| crystal | symmetry | case | method | remark | result |
|---|---|---|---|---|---|
| Al₅NiTi | P4/mmm | silver at the nickel position, 1/4 substitution | r²SCAN | - | substitution energy 2.48 eV |
| Ir2Sn3 | C2/c | (110) surface, 10.3 Å film | HSE12 | doubtful: it includes the strain energy of another functional's geometry | surface energy 1.38 J/m2 |
| Cu₈Pt | I4/mmm | neutral copper vacancy defect (next to 10 Cu and 2 Pt), 27-atom supercell, Cu-rich conditions | PET-OMat-S (machine-learned potential) | - | defect formation energy 1.15 eV |
| PbFrCO₃F | P-6m2 | - | PET-MAD-S 1.6 (machine-learned potential) | - | elastic constant C11 52.96 GPa; elastic constant C12 57.49 GPa; elastic constant C13 29.40 GPa; elastic constant C33 73.23 GPa; elastic constant C44 15.61 GPa |